AM05 gives Y3Pt3Sn (space group Cmcm) (remark: doubtful: it includes the strain energy of another functional's geometry) an E_f of -1.1 eV per atom.
HSE06 predicts that stannite CdCu2GeTe4 ((001) plane strained biaxially by -1.2%) has a computed VBM–CBM gap of 0.8 eV.